CsNa₂BO₃ in Pmmn, No. 59 by r²SCAN => band center of the strongest IR absorption 1134 cm-1, infrared intensity IIR of the strongest IR-active phonon 1110 km/mol, total infrared absorption intensity 3207 km/mol, largest ωLO among the polar modes 1301 cm-1
NaGdMgWO₆ in P2₁, No. 4 by r2SCAN and HSE06 => band center of the strongest IR absorption 347 cm-1, infrared intensity IIR of the strongest IR-active phonon 893 km/mol, total infrared absorption intensity 8900 km/mol, largest ωLO among the polar modes 900 cm-1
Ba2MgP2 in Ibam by r2SCAN+rVV10 and r2SCAN => band center of the strongest IR absorption 273 cm-1, infrared intensity IIR of the strongest IR-active phonon 686 km/mol, total infrared absorption intensity 2853 km/mol, largest ωLO among the polar modes 343 cm-1
hauerite (manganese disulfide) by r2SCAN and PBEsol+U => band center of the strongest IR absorption 184 cm-1, infrared intensity IIR of the strongest IR-active phonon 368 km/mol, total infrared absorption intensity 676 km/mol, largest ωLO among the polar modes 263 cm-1
Li₆Sr₃Ta₂O₁₁ in Pmma, No. 51 by r²SCAN => band center of the strongest IR absorption 309 cm-1, infrared intensity IIR of the strongest IR-active phonon 1443 km/mol, total infrared absorption intensity 15322 km/mol, largest ωLO among the polar modes 825 cm-1
MgInAlF₆ in P312, No. 149 by r²SCAN => band center of the strongest IR absorption 457 cm-1, infrared intensity IIR of the strongest IR-active phonon 752 km/mol, total infrared absorption intensity 2828 km/mol, largest ωLO among the polar modes 683 cm-1
Bi₂MnPdO₆ in R3, No. 146 by r2SCAN+U and HSE06 => band center of the strongest IR absorption 340 cm-1, infrared intensity IIR of the strongest IR-active phonon 1777 km/mol, total infrared absorption intensity 8935 km/mol, largest ωLO among the polar modes 571 cm-1
ScV2O6 in Cm by r2SCAN+U and HSE06 => band center of the strongest IR absorption 582 cm-1, infrared intensity IIR of the strongest IR-active phonon 2621 km/mol, total infrared absorption intensity 11459 km/mol, largest ωLO among the polar modes 1065 cm-1